DFT-LDA predicts that fcc Ga (remark: doubtful: it includes the strain energy of another functional's geometry) has a total energy with respect to the Cmce structure of 35.43 meV/atom.